Mn₂CoGe (F-43m) (-1% (001) biaxial strain) was studied in r2SCAN, where its shortest bond length from Mn to its first coordination sphere equals 2.577 Å and its longest Mn–neighbour distance in the first coordination sphere equals 2.577 Å.